Crystal, Symmetry, Functional, Mean atomic volume [A^3/atom]
Na₄Ga₂SnO₇, No. 4, r²SCANh, 13.9